Compound & Space group & Case & Theory & Remark & Result \\
\hline
PtNiSi(110) surface & F4̄3m & 9.7 Å thick & GGA-PBEsol & - & average nearest-neighbor distance 2.342 Å; separation of the film's two opposite outermost atomic planes 7.862 Å; minimum distance between any two atoms 2.300 Å \\
Ca6AuMg & C2/m & (010) surface, 8.7 Å film & GGA-PBE & - & average nearest-neighbor distance 3.136 Å; separation of the film's two opposite outermost atomic planes 6.534 Å; minimum distance between any two atoms 2.992 Å \\
AgCuAl3 & P3m1 & (11-20) surface, 4.3 Å film & GGA-PBE & - & average nearest-neighbor distance 2.583 Å; separation of the film's two opposite outermost atomic planes 2.545 Å; minimum distance between any two atoms 2.530 Å \\
RhGe & - & (001) surface slab, thickness ~10 Å, Si replacing the outermost Ge atoms & GGA-PBE & - & average nearest-neighbor distance 2.409 Å; thickness excluding van der Waals radii 7.955 Å; nearest-neighbor distance between a substituted site and the rest of the film 2.328 Å \\
α-CdSO₄(100) surface & Pmn2₁ & 6.6 Å thick & GGA-PBE & - & average nearest-neighbor distance 1.616 Å; separation of the film's two opposite outermost atomic planes 5.641 Å; minimum distance between any two atoms 1.479 Å \\
TiCrSb₂(101̄0) surface & P3̄m1 & 14.0 Å thick & GGA-PBEsol & - & average nearest-neighbor distance 2.704 Å; separation of the film's two opposite outermost atomic planes 12.87 Å; minimum distance between any two atoms 2.678 Å \\
β-Sn(110) surface & I4₁/amd & 6.3 Å thick & GGA-PBE & - & average nearest-neighbor distance 3.033 Å; separation of the film's two opposite outermost atomic planes 4.075 Å; minimum distance between any two atoms 3.033 Å \\
ZrTiSi₄(110) surface & F222 & 4.3 Å thick & GGA-PBEsol & - & average nearest-neighbor distance 2.463 Å; separation of the film's two opposite outermost atomic planes 3.001 Å; minimum distance between any two atoms 2.390 Å \\
WMo(001) surface & P2₁/m & 20.7 Å thick & GGA-PBE & - & average nearest-neighbor distance 2.678 Å; separation of the film's two opposite outermost atomic planes 19.08 Å; minimum distance between any two atoms 2.551 Å \\
LiFe6Ge4 & R-3m & (10-11) surface, 8.4 Å film & GGA-PBEsol & not the ground state & average nearest-neighbor distance 2.394 Å; separation of the film's two opposite outermost atomic planes 8.348 Å; minimum distance between any two atoms 2.282 Å \\
1T-NiTe₂(112̄0) surface & - & 3.9 Å thick & GGA-PBE & - & average nearest-neighbor distance 2.477 Å; separation of the film's two opposite outermost atomic planes 1.796 Å; minimum distance between any two atoms 2.477 Å \\
LaAgCoGe2 & I-4m2 & (100) surface, 4.2 Å film & GGA-PBEsol & - & average nearest-neighbor distance 2.431 Å; separation of the film's two opposite outermost atomic planes 2.951 Å; minimum distance between any two atoms 2.336 Å \\
BiSbTe(112̄0) surface & P3m1 & 6.6 Å thick & GGA-PBEsol & - & average nearest-neighbor distance 2.919 Å; separation of the film's two opposite outermost atomic planes 6.918 Å; minimum distance between any two atoms 2.843 Å \\
Fe₂Mn(001) surface & I4/mmm & 15.9 Å thick & GGA-PBEsol & doubtful & average nearest-neighbor distance 2.427 Å; separation of the film's two opposite outermost atomic planes 14.02 Å; minimum distance between any two atoms 2.424 Å \\
θ-TaN & P-6m2 & (11-20) surface, 10.2 Å film & GGA-PBEsol & - & average nearest-neighbor distance 2.156 Å; separation of the film's two opposite outermost atomic planes 8.606 Å; minimum distance between any two atoms 2.049 Å \\
Ag₂GeO₃(100) surface & Pmmn & 7.6 Å thick & GGA-PBEsol & - & average nearest-neighbor distance 1.885 Å; separation of the film's two opposite outermost atomic planes 7.051 Å; minimum distance between any two atoms 1.679 Å \\